compound & symmetry & case & method & remark & result \\
\hline
Ta$_3$Ti$_3$WIr$_5$ & Cmm2 & at 10 GPa & r2SCAN & - & a 4.193 Å; unit cell dimension b 12.62 Å; c-axis lattice parameter 6.793 Å; ρ$_{calc}$ 16.93 g/cm³; mean nearest-neighbour (NN) spacing 2.627 Å; d$_{min}$(Ta–first shell) 2.715 Å \\
Ni$_2$AuCuIn$_2$ & P-6m2 & - & LDA & - & density of states within about 0.2 eV of the Fermi energy 0.484 states/eV per atom \\
NbAuGa & P-6m2 & - & LDA & - & calculated electronic band gap 0.00 eV \\
TiSe & P-6m2 & on the lattice of ZrSe & r2SCAN & - & density of states within about 0.2 eV of the Fermi energy 0.267 states/eV per atom; ⟨v$_F$⟩ 2.021 10⁵ m/s; polycrystalline shear modulus in the Voigt-Reuss-Hill approximation 53.11 GPa; isotropic Young's modulus in the Voigt–Reuss–Hill (VRH) scheme 120.1 GPa; elastic constant C$_{11}$ 110.9 GPa; elastic constant C$_{12}$ 22.33 GPa \\
beta-HgS & F-43m & -1.2% uniaxial strain along [111] & rSCAN & - & ΔE vs. the undeformed cell 0.735 meV atom⁻¹; uniaxial normal stress (compression negative) -0.694 GPa \\
NiAgCu$_6$ & Pmm2 & +1% biaxial strain in the (010) plane & r2SCAN & - & a 2.639 Å; unit cell dimension b 8.346 Å; c-axis lattice parameter 4.448 Å; ρ$_{calc}$ 9.285 g/cm³; mean nearest-neighbour (NN) spacing 2.509 Å; d$_{min}$(Ni–first shell) 2.469 Å \\
Sc$_3$C$_2$Ge & P6$_3$/mmc & - & r2SCAN & - & volume 15.5 Å^3/atom \\
Co$_3$Pt$_5$ & P4/mmm & - & BEEF-vdW & - & density of states within about 0.2 eV of the Fermi energy 1.006 states/eV per atom; spin polarization P close to the Fermi level -60.84 %; maximum site-projected spin moment 2.014 Bohr magnetons \\
ordered SrS$_{0.25}$Se$_{0.75}$ & Cmmm & on the lattice of Ba4SSe3 & HSE06 & - & calculated minimum direct band gap 3.239 eV \\
trirutile ZnTa$_2$O$_6$ & - & - & MACE-MPA-0 (machine-learned potential) & without LO-TO splitting & highest phonon wavenumber at q = 0 (without LO–TO splitting) 854 cm⁻¹ \\
NaTe$_3$ & C2/m & - & PBEsol & - & volume 35.6 Å^3/atom \\
MnFe$_4$Pt$_4$Ni & P4mm & - & PBEsol & - & reflectivity R(λ = 589 nm) 63.98 %; RI at 193 nm 1.258; extinction coefficient κ (λ = 193 nm) 1.750 \\
SrCaOsH$_6$ & F-43m & - & HSE06 & - & ρ$_{calc}$ 5.251 g/cm³; mean nearest-neighbour (NN) spacing 1.925 Å; a 7.428 Å; average nearest-neighbor distance at the 6-coordinate Os site 1.724 Å \\
Sc4SbTeSeS & P2/m & - & PBEsol & - & density of states within about 0.2 eV of the Fermi energy 0.477 states/eV per atom \\
La$_2$Au$_6$Tl & P-3m1 & - & r2SCAN & - & B$_0$ 89 GPa \\
MnFe & P-3m1 & - & rSCAN & - & density of states within about 0.2 eV of the Fermi energy 1.028 states/eV per atom \\
Sc$_3$AuGa$_3$Ge$_2$ & P-62m & - & vdW-DF-cx & - & heat of formation -0.65 eV per atom \\
ordered Hf$_{0.5}$Ti$_{0.5}$ZrO & P1 & at 1.5 GPa & r2SCAN & - & density of states within about 0.4 eV of the Fermi energy 0.322 states/eV per atom \\
Ni$_2$CuSn & Ama2 & at 4 GPa & r2SCAN+SOC & - & density of states within about 0.2 eV of the Fermi energy 0.549 states/eV per atom \\
MnCrP$_2$ & P6$_3$/mmc & - & PBEsol+DMFT & - & largest long-lived d-shell local moment in the paramagnetic state 1.030 Bohr magnetons; largest instantaneous d-shell moment m$_{inst}$ 2.126 Bohr magnetons; QP mass enhancement 2.194 \\
CuCdAlTe$_3$ & Cm & - & HSE06 & - & volume 30.0 Å^3/atom \\
Cd$_2$MgWO$_6$ & P2$_1$/c & - & HSE06 & - & calculated electronic band gap 3.97 eV \\
marcasite FeS2 & Pnnm & +2.4% uniaxial strain along [010], other dimensions held & PBEsol & - & effective mass of electrons 1.47 m₀ \\
AlScAg2S2Te2 & C2, no. 5 & - & GW (G0W0@HSE06) & - & calculated minimum direct band gap 2.606 eV \\
ordered In$_{0.5}$Ga$_{0.25}$Al$_{0.25}$S & I-4 & - & PBEsol & - & hole effective mass (harmonic mean over directions) 0.477 m₀ \\
Co$_4$ZnAl$_3$ & P4/mmm & - & PET-OMat-S (machine-learned potential) & - & polycrystalline shear modulus in the Voigt-Reuss-Hill approximation 104.3 GPa; isotropic Young's modulus in the Voigt–Reuss–Hill (VRH) scheme 260.2 GPa; elastic constant C$_{11}$ 266.7 GPa; elastic constant C$_{12}$ 125.5 GPa; elastic constant C$_{13}$ 124.8 GPa; elastic constant C$_{33}$ 264.2 GPa \\
TiSi & Cmmm & +1.5% uniaxial strain along [001], other dimensions held & r2SCAN & - & mean nearest-neighbour (NN) spacing 2.659 Å; d$_{min}$(Si–first shell) 2.659 Å; maximum distance from Si to its first-shell neighbors 2.828 Å \\
YCuO$_3$ & R-3c & - & HSE06 & - & volume 10.6 Å^3/atom \\
ordered SrSe$_{0.25}$Te$_{0.75}$ & Cmmm & -1.2% uniaxial strain along [100] & PBEsol+D3 & doubtful & effective mass of electrons 0.35 m₀ \\
Ni2V2O7 & C2/c & on the lattice of Zn2V2O7 & r2SCAN & - & maximum site-projected spin moment 1.645 Bohr magnetons \\
ordered Ga$_{0.875}$Al$_{0.125}$Te$_{0.25}$Se$_{0.75}$ & P3m1 & - & r2SCAN0 & - & calculated minimum direct band gap 2.551 eV \\
MgCdSeTe & P3m1 & - & WC & - & calculated electronic band gap 0.75 eV \\